Compound & Space group & Method & Result \\
\hline
YCu2Sb2O4Se2 & I4/mmm, tetragonal & r2SCAN+rVV10 & total DOS at the Fermi energy calculated with SOC 0.18 per eV per atom \\
CsSr2NpO5 & Immm, orthorhombic & r2SCAN+U & ΔE_hull 21 meV/atom; density 6.28 g/cc \\
stillwellite-type SrBPO5 & - & r2SCAN shifted to the HSE06 gap & n⊥c (λ = 589 nm) 1.64; refractive index nc at 589 nm 1.66 \\
Ra2TcF8 & C2/m, monoclinic & r2SCAN & ΔE_hull 0.0 meV/atom; atomisation energy per atom 4.86 eV/atom; density 5.45 g/cc; heat of formation with spin-orbit effects included -3.381 eV/atom \\